r2SCAN ΔSCF on r2SCAN+rVV10 geometries gives an N atom (bonded to H and 2 C, and to W of the surface) of intact adsorbed pyrrole on bare W(110) (coverage 0.88 per nm²) (remark: its lab check passed, but had no case like this) a N 1s binding energy (referenced to the Fermi level, calibrated to one measured line) of 399.84 eV.
ωB97M-V//ωB97X-D3(BJ) gives the gas-phase DI channel e⁻ + BrCN → 2e⁻ + CBr⁺ + N (parent molecule: cyanogen bromide) a reaction threshold energy from thermochemistry at 0 K of 16.78 eV.
DFT-r2SCAN gives a Ga atom (neighbours O at 1.81, 1.81, 1.83 and 1.94 Å; nearest metal Zn at 2.79 Å; 2.73 Å from the defect) at an O vacancy (charge +2; the missing O was bonded to 2 Ga and 1 Zn; nearest metals Zn at 1.6 Å, Ga at 2.4 Å, Ga at 2.7 Å, Zn at 3.5 Å and Ga at 3.5 Å) in amorphous In-Ga-Zn oxide (In:Ga:Zn = 2:3:1) (remark: such values missed their lab check; a learned potential made the glass) a ⁷¹Ga C_Q of 24.6 MHz and a quadrupolar asymmetry of 0.55.
DFT-r2SCAN gives Lu3Ni2Ge3 (space group Cmcm) (r2SCAN structure, axes a < b < c) a ρ₀λ product along a (constant mean free path approximation) of 21.2 ×10⁻¹⁶ Ω m², a ρ₀λ product along b (constant mean free path approximation) of 30.4 ×10⁻¹⁶ Ω m², a ρ₀λ product along c (constant mean free path approximation) of 43.8 ×10⁻¹⁶ Ω m² and a product of bulk resistivity and electron mean free path ρ0λ (constant λ, conductivity averaged over directions) of 29.1 ×10⁻¹⁶ Ω m².